Computed values

Formula; Space group; Case; Functional; Remark; Result
MoAl5; #167; 0.2 atomic percent excess aluminum; PBEsol + transition-state theory with r²SCAN vibrations; "the same calculation in r2SCAN missed its lab check on diffusion in compounds; a lower path may exist"; "in-plane (basal) diffusion activation energy Q of Al at 300 °C (net atomic transport, not tracer) 1.53 eV; log10 D of Al (D in cm²/s, net transport, not tracer) at 100 °C, perpendicular to the c axis -22.0; log10 D of Al (D in cm²/s, net transport, not tracer) at 300 °C, perpendicular to the c axis -14.8; log10 D of Al (D in cm²/s, net transport, not tracer) at 400 °C, perpendicular to the c axis -12.8"
AlPt; #198; 0.2 atomic percent excess aluminum; r²SCAN + transition-state theory with r²SCAN vibrations; "this method missed its lab check on diffusion in compounds; a lower path may exist"; "Arrhenius activation energy of the Al net-transport diffusion coefficient (not the tracer one) at 300 °C 2.75 eV; log₁₀ of the Al diffusivity for net mass transport (not the tracer diffusivity) in cm²/s at 100 °C -42.2; log₁₀ of the Al diffusivity for net mass transport (not the tracer diffusivity) in cm²/s at 300 °C -29.2; log₁₀ of the Al diffusivity for net mass transport (not the tracer diffusivity) in cm²/s at 400 °C -25.6; pre-exponential factor of the net-transport (not tracer) diffusion coefficient of Al 9e-06 cm²/s; V_a of D_Al (net-transport diffusivity, not tracer) 0.98 atomic volumes"
Al2La; Fd-3m; 0.2 at.% excess La; RPBE + transition-state theory with r²SCAN vibrations; "the same calculation in r2SCAN missed its lab check on diffusion in compounds; a lower path may exist"; "Arrhenius activation energy of the Al net-transport diffusion coefficient (not the tracer one) at 300 °C 1.50 eV; log₁₀ of the Al diffusivity for net mass transport (not the tracer diffusivity) in cm²/s at 100 °C -23.3; log₁₀ of the Al diffusivity for net mass transport (not the tracer diffusivity) in cm²/s at 300 °C -16.2; log₁₀ of the Al diffusivity for net mass transport (not the tracer diffusivity) in cm²/s at 400 °C -14.2"
AlAu; #11; stoichiometric, monoclinic cell with β = 92°; PBEsol + transition-state theory with r²SCAN vibrations; "the same calculation in r2SCAN missed its lab check on diffusion in compounds; a lower path may exist"; "Arrhenius activation energy at 300 °C of the net-transport (not tracer) diffusivity of Al (across (001)) 1.87 eV; log10 of the net-transport (not tracer) diffusivity of Al in cm²/s at 100 °C (across (001)) -26.0; log10 of the net-transport (not tracer) diffusivity of Al in cm²/s at 300 °C (across (001)) -17.2; log10 of the net-transport (not tracer) diffusivity of Al in cm²/s at 400 °C (across (001)) -14.7"